First-principles data

amorphous In-Ga-Zn oxide (In:Ga:Zn = 1:4:1), Ga atom (with a share of the trapped electrons; neighbours O at 1.93, 1.95 and 2.14 Å; H at 1.80 Å; nearest metal Ga at 2.47 Å; 1.28 Å from the defect) at an O vacancy holding one H (charge -1; as H on metal; the missing O was bonded to 2 Ga and 1 Zn; nearest metals Ga at 1.3 Å, Ga at 1.7 Å, Zn at 2.1 Å, Ga at 3.0 Å and Ga at 3.5 Å) | HSE06 on r²SCAN geometries (remark: such values missed their lab check; a learned potential made the glass; metals trap two of the electrons, and in HSE06 such forms are almost never as stable as charge +1) | C_Q(⁷¹Ga) 11.9 MHz | asymmetry parameter of the nuclear quadrupole interaction 0.56
RuO2 (110) surface, no adsorbates, etch step CH3Cl(g) → CH3 (on 1 Ru) + Cl (on 1 Ru) (CH3Cl breaking its C-Cl bond), 1.18 nm² slab cell | r²SCAN+rVV10 (remark: not checked against measurements; r2SCAN+rVV10's magnetism here may be an artefact) | E_a from the adsorbed state 1.34 eV | energy of the TS referenced to the separated reactants 0.22 eV | E_a,rev 1.23 eV
N2H4* → NH2NH* + H* reaction on toluene-precovered (1.1 toluene/nm²) Mo(110), slab cell with a surface area of 1.75 nm² | optB88-vdW//rev-vdW-DF2 (remark: not checked against measurements) | reaction energy with each species adsorbed separately -1.32 eV
a-InGaZnO (In:Ga:Zn = 2:1:2), O atom (bonded to 3 In and 1 Zn; 3.98 Å from the defect) at interstitial H (charge -1; as a hydroxyl; nearest metals Zn at 2.6 Å, In at 2.6 Å, In at 2.9 Å, In at 2.9 Å and In at 3.0 Å) | DFT (r2SCAN) (remark: such values missed their lab check; a learned potential made the glass; it may ionize in a larger cell; metals trap two of the electrons, and in HSE06 such forms are almost never as stable as charge +1) | nuclear quadrupole coupling constant C_Q of ¹⁷O 3.46 MHz | asymmetry parameter of the nuclear quadrupole interaction 0.42
β-Ga2O3, calcium atom occupying a gallium lattice site paired with a germanium atom occupying a gallium lattice site, charge +1, spin 1/2, on the Ga site with 4 O at a mean 1.84 Å and the Ga site with 6 O at a mean 2.00 Å, about C1 symmetry, nucleus: Ga with 6 O at 1.93 to 2.07 Å, 2.07 Å from the atom with the most spin | hybrid DFT (HSE06) | e²qQ/h for ⁶⁹Ga 14.8 MHz | nuclear quadrupole coupling asymmetry η 0.83 | atomic spin population (Voronoi partitioning) -0.005 electrons | s-orbital spin population in the atom's PAW sphere -0.003 electrons | local p-channel spin population (PAW-sphere projection) -0.005 electrons
the reaction CH3OH* → CH3* + OH* on Ru(0001) precovered with 5.9 CH3 per nm², 1.02 nm² cell | rev-vdW-DF2 (remark: this method missed its lab check on clean surfaces' barriers) | forward barrier E_a,fwd, referenced to the adsorbed reactant 1.62 eV | reverse activation energy relative to the separately adsorbed products 2.31 eV | transition-state energy relative to the gas-phase reactant 1.16 eV | ΔΔE_TS (covered − clean, each vs. gas phase) 0.24 eV
first transition state in the aqueous cleavage of the Si-Si bond of SiF2-Si on an edge of a ten-atom cage cut from silicon and capped with H, as on a (100) face (a cluster model of silicon) by water (helped by H3PO4), 3 further explicit waters, etchant at 1 mol/L, associative path; at this point: Si-O forms and 2 H transfers | ωB97M-V/SMD//B3LYP-D4 | Si–Si(leaving group) Wiberg bond index 0.91 | intrinsic atomic orbital (IAO) charge on the Si center 1.19 e | charge of the departing Si atom in the intrinsic atomic orbital basis -0.03 e | Wiberg bond order of the Si–O bond being formed 0.42
4H-SiC (space group P63mc), interstitial C next to interstitial O, net spin 0 μB at charge 0 and 1 μB at charge -1, in a metastable form at charge 0 | DD-r²SCAN (remark: such values missed their lab check) | free-to-bound emission linewidth at 0 K (electron capture in charge state 0) 0.48 eV | 0 K emission peak width (FWHM) for capture of a VBM hole by the -1 charge state 0.47 eV
CaTiO3 (perovskite, 8 f.u. cell, 4 La in place of Ca, 4 Sc in place of Ti), SG P1, 1 SQS cell, unstressed | DFT-PBEsol (remark: not checked against measurements) | lowest Γ-point optical phonon frequency (40-atom cell, no LO-TO splitting) 72 1/cm | highest Γ-point optical phonon frequency (40-atom cell, without LO-TO splitting) 747 1/cm
β-Ga2O3 (C2/m) with Y on 8.33% of the Ga sites (3.2×10²¹ cm⁻³), periodic array of neutral dopants, site beside 6 O, at the undoped r2SCAN lattice, no spin-orbit coupling | DFT (r2SCAN) (remark: not checked against measurements) | rms electron–impurity matrix element times supercell volume at momentum transfer 0.87 Å⁻¹, 1.74 eV from the band edge 26 eV Å³
gas-phase dissociative electron attachment e⁻ + LaH(tBu)2 → LaH(tBu)⁻ + tBu | B2GP-PLYP-D3(BJ)//ωB97X-D3(BJ) (remark: not checked against measurements) | thermodynamic threshold (T = 0 K) 1.79 eV
θ-TaN(0001), with a full layer of NH in the places of the next N, reaction N-H* + Ta(NtBu)(NEtMe)3 → N-Ta(NtBu)(NEtMe)2* + HNEtMe (first ligand exchange), 0.89 nm² cell | r²SCAN+rVV10 (remark: this method missed its lab check on barriers; a higher saddle may lie on the way; crowded by its periodic images; its electronic state is in doubt) | E_a from the adsorbed state 1.19 eV | apparent barrier referenced to separated reactants -0.24 eV | reverse barrier from the adsorbed products 0.18 eV